First-principles data

Cl substitution for Ti at the (011) TB of C54 TiSi<sub>2</sub>, 1 solute atom per 1.13 nm², axes chosen with a < b < c | DFT (PBEsol) (remark: not checked against measurements) | Rice-Wang change in the work of separation per solute atom (negative if embrittling) (solute at its most stable site on either fracture surface) -4.50 eV
Al substituting for Co at the coincidence interface of Si-terminated CoSi2(111) with β-Si3N4(0001), solute coverage 1 atom per 0.49 nm², 4:1 coincidence cell, 0° rotation, Si<sub>3</sub>N<sub>4</sub> strained -1.2% and -1.2% | RPBE (remark: the same calculation in r2SCAN missed its lab check; an idealized interface, with no sites tried inside the Si3N4; the fracture surfaces are metastable) | Rice-Wang change in the work of separation per solute atom (negative if embrittling) (solute on the CoSi2 fracture surface) -0.37 eV
interstitial B at the coincidence interface of tetragonal WSi<sub>2</sub>(110) with Ti-terminated TiN(111), solute coverage 1 atom per 0.71 nm², 4:9 coincidence cell, 0.2° rotation, TiN strained 1.2% and 0.4% | DFT (r2SCAN) (remark: this method missed its lab check; an idealized interface, with no sites tried inside the TiN; the conductor would break within itself first) | Rice-Wang change in the work of separation per solute atom (negative if embrittling) (solute on the TiN fracture surface) 0.19 eV | change in the work of separation per area (solute on the TiN fracture surface) 0.04 J/m²
Ag at the Σ13 (510)[001] symmetric tilt grain boundary in bcc Mo, one solute atom per 0.76 nm² | DFT (PBEsol) (remark: only its sign in r2SCAN was checked against measurements) | Rice-Wang change in the work of separation per solute atom (negative if embrittling) (solute at its most stable site on either fracture surface) -1.48 eV
oxygen interstitial at the coincident-site interface joining RuAl(110) to the Ti-terminated TiN(111) face, solute coverage 1 atom per 1.64 nm², 13:21 coincidence cell, 11.3° rotation, TiN strained 1.7% and -1.2% | DFT (PBEsol) (remark: the same calculation in r2SCAN missed its lab check; an idealized interface, with no sites tried inside the TiN; the conductor would break within itself first) | Rice-Wang change in the work of separation per solute atom (negative if embrittling) (solute on the TiN fracture surface) -2.37 eV
Ru_W substitutional defect at the (112) symmetric [1-10]-tilt grain boundary in C11b WSi<sub>2</sub>, one solute per 0.82 nm² of boundary area | DFT (PBEsol) (remark: not checked against measurements) | Rice-Wang change in the work of separation per solute atom (negative if embrittling) (solute at its most stable site on either fracture surface) -1.07 eV
Ti at the Rh(111)/β-Si<sub>3</sub>N<sub>4</sub>(0001) coincidence interface, solute coverage 1 atom per 1.56 nm², 25:3 coincidence cell, 30° rotation, Si<sub>3</sub>N<sub>4</sub> strained 2% and 2% | DFT (r2SCAN) (remark: this method missed its lab check; an idealized interface, with no sites tried inside the Si3N4; the host has moments that may be an artifact; includes a transfer of charge that parted faces wouldn't have) | Rice-Wang change in the work of separation per solute atom (negative if embrittling) (solute on the Si3N4 fracture surface) 1.90 eV | change in the work of separation per area (solute on the Si3N4 fracture surface) 0.19 J/m²
In atom at the [1-210]-axis symmetric tilt grain boundary on the (10-12) plane of hcp Ru, one solute per 0.69 nm² of boundary area | DFT (PBEsol) (remark: only its sign in r2SCAN was checked against measurements) | Rice-Wang change in the work of separation per solute atom (negative if embrittling) (solute at its most stable site on either fracture surface) -2.26 eV
Ni at the Cu/TaN coincidence phase boundary, (111) plane of Cu against the N-terminated (0001) plane of WC-type TaN, solute coverage 1 atom per 0.66 nm², 4:3 coincidence cell, 30° rotation, TaN strained -0.6% and -0.6% | DFT (r2SCAN) (remark: this method missed its lab check; an idealized interface, with no sites tried inside the TaN; the fracture surfaces are metastable) | Rice-Wang change in the work of separation per solute atom (negative if embrittling) (solute on the TaN fracture surface) 0.15 eV | change in the work of separation per area (solute on the TaN fracture surface) 0.04 J/m²
sigma-5 (210)[001] symmetric tilt grain boundary in fcc Rh with C impurity, one solute per 0.81 nm² of boundary area | DFT (r2SCAN) (remark: only its sign was checked against measurements; the host has moments that may be an artifact) | Rice-Wang change in the work of separation per solute atom (negative if embrittling) (solute at its most stable site on either fracture surface) -0.27 eV | change in the work of separation per area (solute at its most stable site on either fracture surface) -0.05 J/m²
Ni substituting for Cu at the (101)[010] symmetric tilt grain boundary in θ-CuAl2, one solute atom per 0.92 nm² | DFT (r2SCAN) (remark: not checked against measurements; a lower structure of the clean boundary exists) | Rice-Wang change in the work of separation per solute atom (negative if embrittling) (solute at its most stable site on either fracture surface) 0.12 eV | change in the work of separation per area (solute at its most stable site on either fracture surface) 0.02 J/m² | free-surface segregation energy from a substitutional site in bulk CuAl2 (negative if bound) (solute at its most stable site on either fracture surface) 0.01 eV
interstitial O at the coincidence interface of Al-terminated θ-CuAl2(001) with Ti(0001), solute coverage 1 atom per 1.08 nm², 3:15 coincidence cell, 15° rotation, Ti strained 0.1% and -3.6% | DFT (r2SCAN) (remark: this method missed its lab check; an idealized interface, with no sites tried inside the Ti; the partner has distorted; the host has moments that may be an artifact; the interface was relaxed in a higher electronic state; the fracture surfaces are metastable; the conductor would break within itself first) | Rice-Wang change in the work of separation per solute atom (negative if embrittling) (solute on the Ti fracture surface) -1.08 eV | change in the work of separation per area (solute on the Ti fracture surface) -0.16 J/m²
C at the coincidence interface of Ru(0001) with N-terminated TiN(111), one solute atom per 1.01 nm², matched at 16:13 surface cells, rotated by 13.9°, TiN strained by 0.3% and 0.3% | RPBE (remark: the same calculation in r2SCAN missed its lab check; an idealized interface, with no sites tried inside the TiN) | Rice-Wang change in the work of separation per solute atom (negative if embrittling) (solute on the Ru fracture surface) -1.26 eV
sigma-5 (310)[001] symmetric tilt grain boundary in fcc Al with O impurity, one solute per 1.01 nm² of boundary area | RPBE (remark: only its sign in r2SCAN was checked against measurements) | Rice-Wang change in the work of separation per solute atom (negative if embrittling) (solute at its most stable site on either fracture surface) -0.44 eV
Ag impurity at the fcc Cu Σ9[1-10](111)/(-1-15) asymmetric tilt grain boundary, one solute per 1.00 nm² of boundary area | RPBE (remark: only its sign in r2SCAN was checked against measurements) | Rice-Wang change in the work of separation per solute atom (negative if embrittling) (solute at its most stable site on either fracture surface) -0.29 eV
O at the Ir/TaN coincidence phase boundary, (111) plane of Ir against the Ta-terminated (0001) plane of WC-type TaN, solute coverage 1 atom per 1.02 nm², 16:13 coincidence cell, 13.9° rotation, TaN strained 2.7% and 2.7% | DFT (PBEsol) (remark: the same calculation in r2SCAN missed its lab check; an idealized interface, with no sites tried inside the TaN; the conductor would break within itself first) | Rice-Wang change in the work of separation per solute atom (negative if embrittling) (solute on the Ir fracture surface) 0.49 eV
Ti at the coincidence interface of Mo(110) with N-terminated TiN(111), one solute atom per 0.98 nm², matched at 14:13 surface cells, rotated by 0.8°, TiN strained by 0.2% and -2.7% | DFT (r2SCAN) (remark: this method missed its lab check; an idealized interface, with no sites tried inside the TiN; the fracture surfaces are metastable) | Rice-Wang change in the work of separation per solute atom (negative if embrittling) (solute on the TiN fracture surface) -2.05 eV | change in the work of separation per area (solute on the TiN fracture surface) -0.33 J/m²
interstitial O at the B20 CoSi(001)/Ti-terminated TiN(111) interface, solute coverage 1 atom per 1.15 nm², 6:15 coincidence cell, 0° rotation, TiN strained 1.5% and -2.4% | DFT (PBEsol) (remark: the same calculation in r2SCAN missed its lab check; an idealized interface, with no sites tried inside the TiN; the interface was relaxed in a higher electronic state; the conductor would break within itself first) | Rice-Wang change in the work of separation per solute atom (negative if embrittling) (solute on the CoSi fracture surface) -0.04 eV
O at the Ru(0001)/bilayer graphene coincidence interface, one solute atom per 0.82 nm², matched at 13:16 surface cells, rotated by 13.9°, graphene strained by -1% and -1% | r2SCAN+rVV10 (remark: the same calculation in r2SCAN missed its lab check; an idealized interface, with no sites tried inside the graphene) | Rice-Wang change in the work of separation per solute atom (negative if embrittling) (solute on the Ru fracture surface) -1.39 eV | change in the work of separation per area (solute on the Ru fracture surface) -0.27 J/m²
sulfur at the coincidence-lattice interface of molybdenum (110) with the oxygen-terminated (0001) face of α-quartz SiO<sub>2</sub>, solute coverage 1 atom per 1.19 nm², 17:6 coincidence cell, 4.7° rotation, SiO<sub>2</sub> strained -0.9% and -4.3% | RPBE (remark: the same calculation in r2SCAN missed its lab check; an idealized interface, with no sites tried inside the SiO2; the partner has distorted; the conductor would break within itself first; the fracture surfaces are metastable; the bare oxygen-rich face may have a lower form) | Rice-Wang change in the work of separation per solute atom (negative if embrittling) (solute on the Mo fracture surface) -2.16 eV
interstitial B at the metastable form of the coincidence interface of Si-terminated NiSi2(111) with O-terminated α-quartz SiO2(0001), solute coverage 1 atom per 0.88 nm², 7:4 coincidence cell, 19.1° rotation, SiO<sub>2</sub> strained 2.4% and 2.4% | DFT (r2SCAN) (remark: this method missed its lab check; an idealized interface, with no sites tried inside the SiO2; the partner has distorted; the clean interface may be only metastable; the conductor would break within itself first; the fracture surfaces are metastable; the bare oxygen-rich face may have a lower form) | Rice-Wang change in the work of separation per solute atom (negative if embrittling) (solute on the NiSi2 fracture surface) -0.21 eV | change in the work of separation per area (solute on the NiSi2 fracture surface) -0.04 J/m²
tungsten atom replacing rhodium at the Σ3 [1-10](111) symmetric tilt grain boundary in RhAl of CsCl type, one solute per 0.61 nm² of boundary area | RPBE (remark: not checked against measurements; the fracture surfaces are metastable) | Rice-Wang change in the work of separation per solute atom (negative if embrittling) (solute left where the cleavage finds it) 0.88 eV
NiSi (MnP-type), (101) twin boundary, As on Si site, one solute per 1.01 nm² of boundary area | DFT (PBEsol) (remark: not checked against measurements; the fracture surfaces are metastable) | Rice-Wang change in the work of separation per solute atom (negative if embrittling) (solute left where the cleavage finds it) -0.96 eV
interstitial B at the coincidence interface of tetragonal MoSi<sub>2</sub>(110) with Ti-terminated TiN(111), solute coverage 1 atom per 0.71 nm², 4:9 coincidence cell, 0.1° rotation, TiN strained 0.9% and 0.6% | DFT (r2SCAN) (remark: this method missed its lab check; an idealized interface, with no sites tried inside the TiN; the conductor would break within itself first) | Rice-Wang change in the work of separation per solute atom (negative if embrittling) (solute on the TiN fracture surface) 0.22 eV | change in the work of separation per area (solute on the TiN fracture surface) 0.05 J/m²